crystal	space group	system	functional	remark	result
MnCo2Sn	Fm-3m	Pb substituting for Sn, 1 in 8	GGA-PBEsol	-	density of states within about 0.4 eV of the Fermi energy 0.460 states/eV per atom; spin polarisation of the electronic states near the Fermi level 46.07 %; total spin moment per cell 40.21 μ_B; maximum spin magnetic moment on a single atom 3.176 μ_B
ErSeO3Cl	Pnma	(010) facet, 6.9 Å slab	HSE	doubtful	calculated bandgap energy 5.39 eV
TiSn2O6	P42/mnm	F-for-O substitution (site 2 of 2), 1 out of 24	GGA-PBEsol	-	total spin moment per cell 0.926 μ_B; maximum spin magnetic moment on a single atom 0.182 μ_B
ordered BaMg2In0.5Ga1.5	P-4m2	Tl-for-In substitution, 1 out of 4	optB88-vdW	-	density of states within about 0.4 eV of the Fermi energy 0.639 states/eV per atom
Zr6NbRh5	C2/m	Sc-for-Zr substitution (next to 2 Nb and 6 Rh), 1 out of 12	r²SCAN	-	unit cell dimension a 8.142 Å; length of lattice vector b 13.80 Å; unit-cell parameter c 4.631 Å; ⟨d⟩ from the doped site to its 8 NNs 2.863 Å; lattice volume change on a per-atom basis -0.377 %
Cs2ZnS2	Ibam	-	HSE	-	calculated largest energy gap near the Fermi level 3.666 eV; calculated E_gap (HOMO-LUMO) 3.666 eV
Sr2SnSb2	P4/mbm	-	r²SCAN	-	mean atomic volume 32.8 Å³/atom
MgV2O5	Cmcm	-	LDA+U	-	maximum spin magnetic moment on a single atom 1.028 μ_B
Al5BN3As3	P3m1	Si-for-As substitution (site 3 of 3), 1 out of 12	r2SCAN+SOC	-	density of states within about 0.4 eV of the Fermi energy 0.093 states/eV per atom
TaRu5Si4	-	(101)-oriented slab, approximately 9 Å thick, indexed in the ordered unit cell, with Ir on the outermost Ru sites	r²SCAN	-	work function 4.79 eV
Na3Cu2SbO6	C2/m	Bi substituting for Cu, 1 in 6	HSE12s	not the ground state; doubtful	calculated largest energy gap near the Fermi level 2.625 eV
CoPt8	I4/mmm	(100) surface, 12.4 Å film	r²SCAN	-	calculated bandgap energy 0.00 eV
ordered Cs0.625Na0.375Te	Cm	-	SG4	doubtful: the cells may differ in a second way, such as a distortion that only some of them made, so their differences needn't come from the stated change	mean atomic volume 40.1 Å³/atom
CuAg3In4Te8	Cm	-	SevenNet-0 (machine-learned potential)	-	polycrystalline shear modulus in the Voigt-Reuss-Hill approximation 7.33 GPa; Hill-averaged Young's modulus 20.50 GPa; largest normal-mode wavenumber at the simulation cell's Brillouin-zone center 171.1 cm^-1; ΔH_mix relative to AgInTe2 (Pmn21) and CuInTe2 (Pmn21) -0.816 meV atom⁻¹; Poisson's ratio from the Hill-averaged bulk and shear moduli 0.398; polycrystalline longitudinal elastic wave velocity vl 2.770 km s⁻¹
LaFe2PN	Cmcm	(100) surface, 7.5 Å film	r²SCAN	-	density of states within about 0.2 eV of the Fermi energy 0.823 states/eV per atom
Ta5Fe	P4/mmm	(110) facet, 9.0 Å slab	AM05	doubtful: it includes the strain energy of another functional's geometry	specific surface energy 2.90 J/m2